- hafnium selenide (HfSe₃) in Cmcm: r²SCAN+D3(BJ) computed band gap 0.36 eV; vs observed: HfSe3 (ZrSe3 type, P21/m): optical gap = 1.02 eV (diffuse reflectance spectroscopy)
- Cu₂CdSiSe₄ in I4̄2m: DFT-r2SCAN atomic volume 22.4 Å³/atom
- Ge3H10Cl2N2O4 in P-1: MACE-MPA-0+D3(BJ) (machine-learned potential) (remark: without LO-TO splitting) maximum zone-center phonon frequency (no LO-TO splitting) 3306 1/cm
- neodymium bismuth telluride (NdBiTe) in P4/nmm: DFT-r2SCAN (remark: doubtful) average DOS within approximately ±0.2 eV of the Fermi level 0.471 states/eV per atom
- barium strontium silver arsenide (BaSrAgAs) in F4̄3m: DFT (LDA) (remark: doubtful: the gap is so narrow that the bands may be crossed or inverted) computed band gap 0.05 eV
- rubidium rhenium hydride (Rb₃ReH₆) in Fm3̄m: DFT-PBEsol atomic volume 17.0 Å³/atom
- RhIn₃ intermetallic in P4₂/mnm: MACE-MPA-0 (machine-learned potential) atomic volume 22.9 Å³/atom
- chromium sulfide (Cr₇S₈) in C2/m: DFT-PBEsol (remark: not the ground state) atomic volume 14.1 Å³/atom
- Ba₄Cu₂Au intermetallic in P1, P1 order: SevenNet-l3i5 (machine-learned potential) bulk modulus K 13 GPa
- Sr2GeO4 in Fddd, -0.8% uniaxial strain along [100]: DFT-PBEsol atomic volume 15.8 Å³/atom
- CaSbSe₃ in R3̄, on the lattice of CaSbS3: rev-vdW-DF2 directionally averaged hole effective mass (harmonic mean) 0.922 m0
- vacancy-ordered double perovskite K₂SnBr₆ in Fm3̄m: PET-MAD-S 1.6 (machine-learned potential) atomic volume 33.1 Å³/atom
- cesium palladium sulfide (Cs₂PdS₂) in Cmc2₁: DFT-PBEsol atomic volume 28.9 Å³/atom
- MgLi2SnS4 in I-42m: DFT-HSE06 (remark: doubtful: it includes the strain energy of another functional's geometry) formation enthalpy -1.15 eV atom⁻¹
- C6H4BrNO3 in P21/c: optB88-vdW (remark: doubtful) me* 2.99 m0
- magnesium potassium tin sulfide (MgK₂SnS₄) in P4̄2m: DFT-r2SCAN (remark: doubtful) directionally averaged hole effective mass (harmonic mean) 1.724 m0